Calculated properties

Within RPBE on rescaled PBEsol geometries, the step running along the [0001] direction on the (10-10) facet of ruthenium [No. 194] ((2-1-10) vicinal slab, no reconstruction, step height 1 layer, terrace width 4.0 Å, short first interlayer spacing on the terrace, lowest-energy step-edge termination (PBEsol), minimum coordination number 7 at Ru) (remark: such dipoles came out smaller than the few measured ones) is found to have a step dipole moment per repeat unit (positive when it reduces the work function) of 0.193 D.